Computed values

According to r²SCAN, Ca2Pd2Hg (space group Immm) has a net magnetic moment μ of 0.00 μ_B/atom.
According to r²SCAN, Ba2InO3Cl (space group P4/nmm) has a net magnetic moment μ of 0.00 μ_B/atom.
At the r²SCAN+rVV10 level, ZrBr2Cl2 (space group Cmmm) shows a net magnetic moment μ of 0.00 μ_B/atom.
At the r²SCAN level, InTi4N3 (space group R-3m) shows a net magnetic moment μ of 0.00 μ_B/atom.
According to r²SCAN+U, KCoO2 (space group P4/nmm) (remark: the magnetic order is undecided) has a net magnetic moment μ of 0.00 μ_B/atom.
At the r²SCAN level, SrIn2 (space group P63/mmc) shows a net magnetic moment μ of 0.00 μ_B/atom.
At the r²SCAN level, Li2BC (space group R3m) shows a net magnetic moment μ of 0.00 μ_B/atom.
According to r²SCAN, FeIr7 (space group Fm-3m) has a net magnetic moment μ of 0.00 μ_B/atom.
According to r²SCAN+rVV10, Na3LuI6 (space group C2) has a net magnetic moment μ of 0.00 μ_B/atom.
According to r²SCAN+rVV10, LuAlTeO6 (space group P312) has a net magnetic moment μ of 0.00 μ_B/atom.
According to r²SCAN, DyIrSi3 (space group I4mm) (remark: 4f moments left out) has a net magnetic moment μ of 0.00 μ_B/atom.
At the HSE level, NaAgSe (space group Cmcm) shows a net magnetic moment μ of 0.00 μ_B/atom.
At the r²SCAN+rVV10 level, Rb2GeOS2 (space group C2/m) shows a net magnetic moment μ of 0.00 μ_B/atom.
According to r²SCAN+rVV10, Rb2KO(NO2) (space group I4cm) has a net magnetic moment μ of 0.00 μ_B/atom.
At the r²SCAN level, Li3Pt2 (space group R-3m) shows a net magnetic moment μ of 0.00 μ_B/atom.
At the GGA-PBEsol level, Hf3TiSn2B4 (space group P3m1) shows a net magnetic moment μ of 0.00 μ_B/atom.